DFT results

formula	system	theory	remark	effective CN in cation plane 7, counted from the surface of higher vacuum energy	effective CN in cation plane 8, counted from the surface of higher vacuum energy
isolated slab with 8 metal-atom layers built from bulk P42/nmc Hf<sub>0.5</sub>Zr<sub>0.5</sub>O<sub>2</sub> in the (112) orientation	indexed with a = 3.6 Å, b = 3.6 Å, c = 5.2 Å, alternating Hf/Zr layers, coverage of 1 HCl per 37 Å² surface cell on each side	r2SCAN+rVV10	not checked against measurements; it may have no barrier to the lower form; sensitive to the arrangement of H; only metastable	6.1	5.6